Computed values

Task: estimate the r2SCAN+rVV10 result for WRuO6 (space group R-3, rhombohedral).
Answer: crystallographic density Dx 6.54 g cm⁻³, decomposition energy ΔEd (compound minus competing phases) 126 meV atom⁻¹, atomisation energy per atom 5.54 eV atom⁻¹ and total DOS at the Fermi energy 0.39 per eV per atom

Q: What does DFT (r2SCAN) give for In2Ir (space group Fm-3m, cubic)?
A: The crystallographic density Dx is 10.93 g cm⁻³, the decomposition energy ΔEd (compound minus competing phases) is -17 meV atom⁻¹, the atomisation energy per atom is 4.26 eV atom⁻¹ and the total DOS at the Fermi energy is 0.49 per eV per atom.